Calculated properties

Formula & Space group & System & Functional & Remark & Result \\
\hline
Ge2SiN4 & P21/m & +2% uniaxial strain along [100], other dimensions held & SevenNet-l3i5 (machine-learned potential) & - & strain energy 4.201 meV per atom; σ (uniaxial, tension positive) 5.623 GPa \\
BaSrTi2O6 & P4mm & +2.4% uniaxial strain along [100], other dimensions held & rigid-ion Morse (force field) & doubtful & strain energy 4.920 meV per atom; σ (uniaxial, tension positive) 5.071 GPa \\
CaMgNH & #109 & -0.75% biaxial strain in the (100) plane & PBE & - & strain energy 0.722 meV per atom; mean biaxial stress (tension positive) -1.144 GPa \\
Ga$_{3}$AlPAs$_{3}$ & #8 & +2.4% biaxial strain in the (010) plane, other dimensions held & GFN1-xTB (tight binding) & - & strain energy 10.71 meV per atom; mean biaxial stress (tension positive) 3.020 GPa \\
ordered Hf$_{0.8}$Zr$_{0.2}$Se$_{2}$ & #164 & +2.4% biaxial strain in the (0001) plane & PBE+D3(BJ) & - & strain energy 11.48 meV per atom; mean biaxial stress (tension positive) 3.077 GPa \\
W2Mo2S5Se3 & P3m1 & +3.6% biaxial strain in the (0001) plane & rVV10 & - & strain energy 34.65 meV per atom; mean biaxial stress (tension positive) 7.461 GPa \\
InGaAs2 & P3m1 & +0.75% biaxial strain in the (11-20) plane & r2SCAN & - & strain energy 1.040 meV per atom; mean biaxial stress (tension positive) 0.893 GPa \\
TiTaC$_{2}$ & #123 & +1% uniaxial strain along [100] & MACE-MPA-0 (machine-learned potential) & - & strain energy 1.684 meV per atom; σ (uniaxial, tension positive) 5.030 GPa \\
Ga$_{6}$P$_{5}$As & #156 & +2.25% shear strain between [0001] and [1-100] & PBEsol & - & strain energy 1.327 meV per atom; shear stress τ 0.920 GPa \\
Mg$_{3}$SeTe$_{2}$ & #44 & +3% uniaxial strain along [100], other dimensions held & PBEsol & - & strain energy 5.050 meV per atom; σ (uniaxial, tension positive) 1.752 GPa \\
Ga5N2As3 & C2 & -3% biaxial strain in the (100) plane, other dimensions held & PBEsol & - & strain energy 24.54 meV per atom; mean biaxial stress (tension positive) -8.040 GPa \\
BaPbTi$_{2}$O$_{6}$ & #123 & -2.25% biaxial strain in the (001) plane, other dimensions held & PBEsol & - & strain energy 18.85 meV per atom; mean biaxial stress (tension positive) -11.32 GPa \\